DD-RSH-CAM predicts that a W-for-Al substitution (W_Al) in ordered Ga₀.₅Al₀.₅Sb (space group P4̄m2) (ordered phase of the alloy) (remark: spin-orbit coupling matters here, and is left out; less sure for a partly filled d or f shell; a charge may not be stable) has an acceptor ionization energy (1−/0) of 1.12 eV and an acceptor level (1−/0) below Ec of 0.04 eV.
dielectric-dependent range-separated hybrid r2SCAN gives substitutional Sn on the W site with an adjacent H adatom in freestanding single-layer 2H-WSe₂ (remark: the same atoms are lower as another defect; such values missed their lab check) a donor level (0/1+) above Ev of 0.57 eV, a donor ionization energy (0/1+) of 2.01 eV, a vacuum-referenced (+1/0) charge transition level of -5.20 eV, an acceptor ionization energy (1−/0) of 1.34 eV, an acceptor level (1−/0) below Ec of 1.24 eV and a vacuum-referenced (0/-1) charge transition level of -4.43 eV.
DD-r2SCAN predicts that a vacancy–P defect pair (V_Si–P_Si) in 4H-SiC (lowest-energy structure taken separately for each charge) (remark: the spin is unsure; its two charges lie on unlike sites or axes; not checked against measurements) has an acceptor ionization energy (1−/0) of 1.99 eV, a pressure coefficient of ε(0/-1) − EV of 5 meV/GPa and a d(EC − ET)/dp, 0/-1 level of -2 meV/GPa.
DD-r2SCAN predicts that a native Si interstitial (Siᵢ) in Si (total magnetization (μB): 1 for q = +1, 0 for q = 0, metastable minimum for q = 0) (remark: one charge is never the lowest (negative U)) has a donor level (0/1+) above Ev of 0.69 eV and a donor ionization energy (0/1+) of 0.46 eV.
HSEsol predicts that a Li–B defect pair (Li_Mg–B_Mg) in MgO (lowest-energy structure taken separately for each charge) (remark: not checked against measurements) has an acceptor ionization energy (1−/0) of 6.39 eV, a pressure coefficient of ε(0/-1) − EV of 5 meV/GPa and a d(EC − ET)/dp, 0/-1 level of 59 meV/GPa.
HSEsol predicts that La on Zr's site next to P on Si's site in ZrSiO4 (space group I41/amd) (in its lowest form at each charge) (remark: its two charges lie on unlike sites or axes; not checked against measurements) has a transition level (2−/0) above Ev of 5.95 eV, a pressure coefficient of ε(0/-2) − EV of 21 meV/GPa and a d(EC − ET)/dp, 0/-2 level of 4 meV/GPa.
DD-RSH-CAM predicts that a Re-for-Hf substitution (Re_Hf) in monoclinic HfO₂ (remark: spin-orbit coupling matters here, and is left out; less sure for a partly filled d or f shell; an unsure finite-size correction) has a transition level (5−/4−) above Ev of 6.02 eV and a transition level (5−/4−) below Ec of 0.82 eV.
r2SCAN meta-GGA predicts that one Sn atom inserted into a silicon-rich a-SiN:H network containing 13% hydrogen (averaged over the lowest-energy site in each cell) (remark: not checked against measurements; the glass is a bond-switching model; charge or spin leaves the guest in some cells; a charge between them is left out, as it didn't stay on the guest; inside a band) has a transition level (2+/4+) above Ev of -0.71 eV.
HSE06 hybrid DFT predicts that a Re-for-Al substitution (Re_Al) in luzonite-type Ga₀.₇₅Al₀.₂₅As (ordered phase of the alloy) (remark: spin-orbit coupling matters here, and is left out; less sure for a partly filled d or f shell) has a donor level (0/1+) above Ev of 0.38 eV and a donor ionization energy (0/1+) of 1.30 eV.
DD-RSH-CAM gives a Mg-for-Sb substitution (Mg_Sb) in orthorhombic Sb₂S₃ (at the 4c position, 6 × S at ⟨d⟩ = 2.84 Å) (remark: this method missed its lab check) a transition level (1−/1+) above Ev of 0.54 eV and a transition level (1−/1+) below Ec of 1.28 eV.
r2SCAN meta-GGA gives an O–Fe defect pair (O_N–Fe_Ga) in GaN (lowest-energy structure taken separately for each charge) (remark: not checked against measurements) a donor level (0/1+) above Ev of 1.69 eV, a pressure coefficient of ε(+1/0) − EV of 5 meV/GPa and a d(EC − ET)/dp, +1/0 level of 30 meV/GPa.
HSE06 hybrid DFT gives a vacancy–C defect pair (V_P–C_P) in InP (lowest-energy structure taken separately for each charge) a transition level (0/2+) above Ev of 0.47 eV, a pressure coefficient of ε(+2/0) − EV of -104 meV/GPa and a d(EC − ET)/dp, +2/0 level of 192 meV/GPa.
G0W0 from r2SCAN + r2SCAN relaxation energies predicts that a B-for-P substitution (B_P) in ordered In₀.₂₅Al₀.₇₅P (space group P4̄3m) (ordered phase of the alloy) (remark: the host's gap may be too narrow; not converged with the cell's size; not checked against measurements) has a double acceptor level (2−/1−) above Ev of 1.33 eV.
HSE06 + a hydrogenic model with r2SCAN's band mass gives an Er-for-Cd substitution (Er_Cd) in CdTe (remark: spin-orbit coupling matters here, and is left out; this method missed its lab check; 4f levels left out) a donor level (0/1+) above Ev of 1.56 eV and a donor ionization energy (0/1+) of 0.01 eV.
HSE06 hybrid DFT predicts that a Gd-for-Al substitution (Gd_Al) in Al₇BN₈ (space group Cm) (chemically ordered alloy, 4b site, 4 N neighbors, mean bond length 1.90 Å) (remark: the carriers may be the host's own; the host's gap may be too narrow; 4f levels left out) has a transition level (0/2+) above Ev of 0.80 eV, a transition level (0/2+) below Ec of 4.25 eV, an acceptor ionization energy (1−/0) of 4.24 eV and an acceptor level (1−/0) below Ec of 0.81 eV.
HSE06 hybrid DFT predicts that a Hf substitutional (Hf_C) in diamond (C) (lowest-energy structure taken separately for each charge) has an acceptor ionization energy (1−/0) of 5.02 eV, a pressure coefficient of ε(0/-1) − EV of 4 meV/GPa and a d(EC − ET)/dp, 0/-1 level of 1 meV/GPa.
DD-RSH-CAM gives the Pt interstitial (Ptᵢ) in ferroelectric LiNbO₃ (remark: a lower state may be missing; spin-orbit coupling matters here, and is left out; less sure for a partly filled d or f shell; an unsure finite-size correction; the carriers may be the host's own; a charge may not be stable; the guest may have taken a host atom's site; this method missed its lab check) a transition level (5+/6+) above Ev of 1.20 eV and a transition level (5+/6+) below Ec of 4.99 eV.
HISS gives a Ti–Mg defect pair (Ti_Si–Mg_Si) in beta-Si₃N₄ (overall spin moment 1 μB when the defect charge is -1, 0 μB when it is -2) (remark: this method missed its lab check) a double acceptor level (2−/1−) above Ev of 1.80 eV and a double acceptor level (2−/1−) below Ec of 4.82 eV.
PBEsol on r2SCAN geometries predicts that interstitially incorporated Sb in H-containing amorphous SiBCN (8% H) (averaged over the lowest-energy site in each cell) (remark: not checked against measurements; the glass is a bond-switching model; the guest binds to a flaw of the glass in some cells; an electronic state is unsure; charge or spin leaves the guest in some cells; this method may prefer other sites) has a donor level (0/1+) above Ev of 0.68 eV.
r2SCAN meta-GGA gives a vacancy–P defect pair (V_Si–P_Si) in α-quartz SiO₂ (space group P3₂21) (lowest-energy structure taken separately for each charge) (remark: depends on the cell's size; not checked against measurements) a donor level (0/1+) above Ev of 1.76 eV, a pressure coefficient of ε(+1/0) − EV of 17 meV/GPa and a d(EC − ET)/dp, +1/0 level of 76 meV/GPa.
DD-r2SCAN predicts that a Ta–Cl defect pair (Ta_Zr–Cl_O) in baddeleyite (ZrO₂) (lowest-energy structure taken separately for each charge) (remark: not checked against measurements) has a transition level (2−/0) above Ev of 5.60 eV, a pressure coefficient of ε(0/-2) − EV of 26 meV/GPa and a d(EC − ET)/dp, 0/-2 level of -24 meV/GPa.
DD-RSH-CAM predicts that the Cu interstitial (Cuᵢ) in Zn₂SnO₄ (space group P4₁22) (remark: a lower state may be missing; less sure for a partly filled d or f shell; the carriers may be the host's own; a charge may not be stable; the host's gap may be too wide; this method missed its lab check) has a triple donor level (2+/3+) above Ev of 0.31 eV and a triple donor level (2+/3+) below Ec of 4.47 eV.
G0W0 from r2SCAN + r2SCAN relaxation energies gives the B interstitial (Bᵢ) in zinc-blende ZnS (space group F4̄3m) (remark: a lower state may be missing; the host's gap may be too narrow; not converged with the cell's size; not checked against measurements) a donor level (0/1+) above Ev of 2.46 eV and an acceptor ionization energy (1−/0) of 3.16 eV.
G0W0 from r2SCAN + r2SCAN relaxation energies predicts that a Ba-for-Ga substitution (Ba_Ga) in ordered Ga₀.₈₇₅Al₀.₁₂₅As (space group F4̄3m) (ordered alloy, 24g site, CN = 4 (As), mean bond 2.46 Å) (remark: not converged with the cell's size; spin-orbit coupling matters here, and is left out; not checked against measurements) has a donor level (0/1+) above Ev of 0.55 eV.